DFT results

Bi2O2BrI (P4mm), freestanding sheet, number of layers: 2
functional: mTASK
remark: doubtful
electron affinity (EA): 4.26 eV

TlYGeBr6 (11-20) surface (P312), 14.4 Å thick
functional: PBEsol
electron affinity (EA): 3.23 eV

Ga3N2P (10-10) surface (P31m), 10.2 Å thick
functional: r2SCAN
electron affinity (EA): 4.22 eV

RbCuTe3 (C2/c), (001) surface, 3.8 Å film
functional: HSE06
electron affinity (EA): 3.81 eV

In2Sr3P4 (001) surface (Pnnm), 6.4 Å thick
functional: r²SCAN+D4
electron affinity (EA): 3.72 eV

ZrHf2S2Se4, neutral v_Hf in a sheet, 27 atoms per supercell
functional: r2SCAN
remark: doubtful: the cell, or its vacuum, may be too small for this result
electron affinity (EA): 6.18 eV

B4CO4, (110) film, about 12 Å thick (on the ordered crystal's own axes), with S for the outermost O
functional: MVS
electron affinity (EA): 3.91 eV

AlIn2P3 (110) surface (Cmc2_1), 4.0 Å thick
functional: HSE12
electron affinity (EA): 3.05 eV

SnCs2BrI3 (100) surface (Immm), 8.6 Å thick
functional: HISS
electron affinity (EA): 3.06 eV

NiMn2O8, freestanding sheet
functional: GAM
electron affinity (EA): 7.25 eV

Pt3VS4Se4 (Pm), freestanding sheet, number of layers: 2
functional: vdW-DF
remark: doubtful
electron affinity (EA): 5.19 eV

ZnO (001) surface (Pbca), 8.4 Å thick
functional: HSE06
electron affinity (EA): 4.05 eV
lab value: ZnO (P63mc): electron affinity = 4.2 eV